AgAsSnS4 (Imma, No. 74) / PET-OMAD-S (machine-learned potential) / formation energy from the elements -0.25 eV/atom
CaMgIn (P4/nmm, No. 129) / DFT (r2SCAN) / formation energy from the elements -0.42 eV/atom
Cs4Br3I (Cmmm) / AM05 / formation energy from the elements -2.01 eV/atom
ordered Ba1.5Sr0.5HfS4 (C2, No. 5) / rev-vdW-DF2 / formation energy from the elements -2.05 eV/atom
Si2GeO6 (Cc, No. 9) / DFT (r2SCAN) / formation energy from the elements -2.59 eV/atom
In3PSb2 (Pmm2, No. 25) / DFT-LDA (remark: doubtful: it includes the strain energy of another functional's geometry) / formation energy from the elements -0.10 eV/atom
Ga2S5 (C2/m) / HSE06+D3(BJ) / formation energy from the elements -0.53 eV/atom
LiAg3Sr4As4 (I-42m, No. 121) / hybrid DFT (HSE06) / formation energy from the elements -0.91 eV/atom